r2SCAN+U predicts that CuRuO₄ (Pnc2) has a formation energy of -0.88 eV/atom.

r2SCAN+rVV10 gives Cs₄LaCe₃S₈ (R3̄m) a formation energy of -2.15 eV/atom.

r2SCAN+rVV10 gives SrHfTe3 (Pnma) a formation energy of -1.35 eV/atom.

r2SCAN predicts that TmHg₃ (P6₃/mmc) has a formation energy of -0.39 eV/atom.

r2SCAN+U+rVV10 gives Rb₂WCl₄F₂ (C2/m) a formation energy of -2.12 eV/atom.

r2SCAN gives Cs3K2TcO6 (C2/m) a formation energy of -1.62 eV/atom.

r2SCAN gives TlS₂AtO₈ (C2/m) a formation energy of -1.14 eV/atom.

r2SCAN predicts that SrCa₃Sn₂ (Pmc2₁) has a formation energy of -0.78 eV/atom.

r2SCAN predicts that Ti4Ga2CN (P-3m1) has a formation energy of -1.09 eV/atom.

r2SCAN gives Ba3RhAu (P21/m) a formation energy of -0.41 eV/atom.

r2SCAN+U+rVV10 predicts that Rb₃TiCl₄F₂ (I4/mmm) has a formation energy of -2.57 eV/atom.

r2SCAN+rVV10 gives Ni2SbTe (P-3m1) a formation energy of -0.16 eV/atom.